Calculated properties

## cesium yttrium silver bromide Cs2YAgBr6 (Fm-3m)
hybrid DFT (HSE06) results
calculated smallest direct gap: 4.932 eV

## intermetallic TiPdPb (F-43m), on the lattice of TiPdSn
hybrid DFT (HSE06) results
calculated smallest direct gap: 1.603 eV